{"formula": "SiO2 (silica)", "sg": "P212121", "case": "-1.5% (100) biaxial strain", "xc": "DFT-PBE", "energy relative to the unstrained cell [meV/atom]": 1.466, "mean in-plane stress, positive in tension [GPa]": -0.917}
{"formula": "bismuth aluminum oxide (Bi3AlO6)", "sg": "R3", "case": "+3% biaxial (0001) strain at constant perpendicular cell length", "xc": "PET-OMAD-S+D3(BJ) (machine-learned potential)", "energy relative to the unstrained cell [meV/atom]": 23.98, "mean in-plane stress, positive in tension [GPa]": 8.563}
{"formula": "intermetallic TaW2Mo3", "sg": "Pm", "case": "under uniaxial strain of +1.5% in the [100] direction, other dimensions fixed", "xc": "PET-MAD-S 1.6 (machine-learned potential)", "energy relative to the unstrained cell [meV/atom]": 3.568, "uniaxial stress, positive in tension [GPa]": 4.641}
{"formula": "copper scandium aluminum oxide (Cu2ScAlO4)", "sg": "C2/m", "case": "+1% uniaxial deformation along [010]", "xc": "PET-OMat-S+D3(BJ) (machine-learned potential)", "energy relative to the unstrained cell [meV/atom]": 0.688, "uniaxial stress, positive in tension [GPa]": 1.923}
{"formula": "tungsten chromium boride (WCrB8)", "sg": "C2/m", "case": "-4.5% biaxial (100) strain at constant perpendicular cell length", "xc": "PET-OMat-S (machine-learned potential)", "energy relative to the unstrained cell [meV/atom]": 78.22, "mean in-plane stress, positive in tension [GPa]": -38.79}
{"formula": "La2Ti2O7 (lanthanum dititanate)", "sg": "Cmc21", "case": "sheared by +2.4% between the [010] and [100] axes", "xc": "DFT-r2SCAN", "energy relative to the unstrained cell [meV/atom]": 1.738, "shear stress [GPa]": 1.816}
{"formula": "Cu2SSe", "sg": "P3m1", "case": "-0.75% (0001) biaxial strain", "xc": "PET-OMat-S (machine-learned potential)", "energy relative to the unstrained cell [meV/atom]": 1.199, "mean in-plane stress, positive in tension [GPa]": -1.399}
{"formula": "cuprite (cuprous oxide)", "case": "-1.5% uniaxial deformation along [001]", "xc": "MACE-MPA-0+D3(BJ) (machine-learned potential)", "energy relative to the unstrained cell [meV/atom]": 0.273, "uniaxial stress, positive in tension [GPa]": -0.453}
{"formula": "TiWCo4", "sg": "F-43m", "case": "+2.25% biaxial strain in the (111) plane, other dimensions held", "xc": "EAM (force field)", "energy relative to the unstrained cell [meV/atom]": 17.14, "mean in-plane stress, positive in tension [GPa]": 8.864}
{"formula": "Bi3SbTe6", "sg": "Pm", "case": "+3% (001) biaxial strain", "xc": "PBE+rVV10L", "remark": "doubtful: it includes the strain energy of another functional's geometry", "energy relative to the unstrained cell [meV/atom]": 4.531}
{"formula": "intermetallic AgCu2Sn", "sg": "Pmn21", "case": "+0.5% (001) biaxial strain", "xc": "PET-OMAD-S (machine-learned potential)", "energy relative to the unstrained cell [meV/atom]": 0.300, "mean in-plane stress, positive in tension [GPa]": 0.684}
{"formula": "zinc-blende SiGe", "sg": "F-43m", "case": "-1.6% biaxial strain in the (110) plane", "xc": "GFN1-xTB (tight binding)", "energy relative to the unstrained cell [meV/atom]": 5.681, "mean in-plane stress, positive in tension [GPa]": -2.449}
{"formula": "SiGe3", "sg": "P3m1", "case": "+2% (0001) biaxial strain", "xc": "Tersoff (force field)", "energy relative to the unstrained cell [meV/atom]": 10.14, "mean in-plane stress, positive in tension [GPa]": 3.587}
{"formula": "GeSi13", "sg": "R3m", "case": "+3.6% biaxial (0001) strain at constant perpendicular cell length", "xc": "Tersoff (force field)", "energy relative to the unstrained cell [meV/atom]": 36.01, "mean in-plane stress, positive in tension [GPa]": 7.354}
{"formula": "intermetallic IrAgCdSn", "sg": "P21", "case": "+1.6% (100) biaxial strain", "xc": "PET-OMAD-S (machine-learned potential)", "energy relative to the unstrained cell [meV/atom]": 4.863, "mean in-plane stress, positive in tension [GPa]": 2.516}
{"formula": "HfSnS2Se2", "case": "sheet, +2% uniaxial strain in its plane, at right angles to a shortest lattice vector", "xc": "DFT-PBEsol", "energy relative to the unstrained cell [meV/atom]": 2.779, "uniaxial stress, positive in tension [N/m]": 1.139}
{"formula": "Al2Ga2PAs3", "sg": "P-4m2", "case": "+0.5% (001) biaxial strain", "xc": "PET-OMAD-S (machine-learned potential)", "energy relative to the unstrained cell [meV/atom]": 0.354, "mean in-plane stress, positive in tension [GPa]": 0.509}
{"formula": "rutile titanium dioxide", "case": "+4.5% uniaxial deformation along [110]", "xc": "DFT-PBEsol", "energy relative to the unstrained cell [meV/atom]": 23.35, "uniaxial stress, positive in tension [GPa]": 15.64}
{"formula": "strontium yttrium silicide (SrY2Si2)", "sg": "P4mm", "case": "+2% uniaxial deformation along [001]", "xc": "DFT-PBE", "energy relative to the unstrained cell [meV/atom]": 0.690, "uniaxial stress, positive in tension [GPa]": 0.349}
{"formula": "CsBaI3", "sg": "Pnma", "case": "-0.75% uniaxial strain along [001]", "xc": "MACE-MPA-0+D3(BJ) (machine-learned potential)", "energy relative to the unstrained cell [meV/atom]": 0.079, "uniaxial stress, positive in tension [GPa]": -0.073}
{"formula": "intermetallic AgInSn2", "sg": "P-6m2", "case": "-1% uniaxial deformation along [11-20]", "xc": "PET-OMat-S (machine-learned potential)", "energy relative to the unstrained cell [meV/atom]": -0.085, "uniaxial stress, positive in tension [GPa]": 0.084}
{"formula": "GaInPAs", "sg": "Pmm2", "case": "under uniaxial strain of +2.4% in the [010] direction, other dimensions fixed", "xc": "DFT-PBE", "energy relative to the unstrained cell [meV/atom]": 4.477, "uniaxial stress, positive in tension [GPa]": 2.447}
{"formula": "In5N2P2As", "sg": "I-4m2", "case": "-2% (001) biaxial strain", "xc": "PET-OMAD-S (machine-learned potential)", "energy relative to the unstrained cell [meV/atom]": 5.490, "mean in-plane stress, positive in tension [GPa]": -1.919}
{"formula": "intermetallic Fe7Co5Ni2", "sg": "P2/m", "case": "+2% biaxial (001) strain at constant perpendicular cell length", "xc": "EAM (force field)", "energy relative to the unstrained cell [meV/atom]": 10.43, "mean in-plane stress, positive in tension [GPa]": 7.018}
{"formula": "tetragonal tungsten trioxide", "sg": "P4/nmm", "case": "+2% uniaxial deformation along [110]", "xc": "PET-MAD-S 1.6 (machine-learned potential)", "energy relative to the unstrained cell [meV/atom]": 7.550, "uniaxial stress, positive in tension [GPa]": 8.510}
{"formula": "MgCd2ZnS4", "sg": "P3m1", "case": "-3.6% uniaxial strain along [11-20]", "xc": "PET-MAD-S 1.6 (machine-learned potential)", "energy relative to the unstrained cell [meV/atom]": 5.689, "uniaxial stress, positive in tension [GPa]": -2.172}
{"formula": "HgCdSeTe", "sg": "Pmm2", "case": "-4.5% biaxial strain in the (010) plane", "xc": "DFT-PBEsol", "energy relative to the unstrained cell [meV/atom]": 27.50, "mean in-plane stress, positive in tension [GPa]": -3.038}
{"formula": "SiGe7", "sg": "Cm", "case": "-2% (010) biaxial strain", "xc": "Tersoff (force field)", "energy relative to the unstrained cell [meV/atom]": 10.37, "mean in-plane stress, positive in tension [GPa]": -3.846}
{"formula": "tungsten molybdenum silicide (W3MoSi8)", "sg": "Cmmm", "case": "+0.5% (100) biaxial strain", "xc": "DFT-r2SCAN", "energy relative to the unstrained cell [meV/atom]": 1.193, "mean in-plane stress, positive in tension [GPa]": 2.920}
{"formula": "rhombohedral BiAlO3", "sg": "R3c", "case": "-2% biaxial strain in the (0001) plane", "xc": "DFT-PBEsol", "energy relative to the unstrained cell [meV/atom]": 11.68, "mean in-plane stress, positive in tension [GPa]": -8.803}
{"formula": "indium gallium phosphide (InGaP2)", "sg": "P3m1", "case": "+0.8% (0001) biaxial strain", "xc": "GFN1-xTB (tight binding)", "energy relative to the unstrained cell [meV/atom]": 1.304, "mean in-plane stress, positive in tension [GPa]": 1.106}
{"formula": "indium gallium arsenide (InGa2As3)", "sg": "I-4m2", "case": "+1.2% (001) biaxial strain", "xc": "DFT-PBEsol", "energy relative to the unstrained cell [meV/atom]": 2.093, "mean in-plane stress, positive in tension [GPa]": 1.135}